| compound | system | functional | remark | initial-state Zn 1s binding-energy shift (relative to its element's mean in the defect-free film) [eV] | initial-state Zn 1s binding-energy shift (relative to the same atom without the defect) [eV] |
|---|---|---|---|---|---|
| InGaZnO4 in the amorphous state | Zn atom (bonded to 4 O; to 5 O without the defect; 3.73 Å from the defect) at interstitial H (charge +1; as a hydroxyl; nearest metals Ga at 2.3 Å, In at 2.7 Å, In at 2.8 Å, Ga at 2.8 Å and In at 3.0 Å) | r²SCAN | not checked against measurements; a learned potential made the glass; without the cell's charged background, about 0.2 eV higher per unit of positive charge; with the core hole its sign may differ | -0.07 | 0.21 |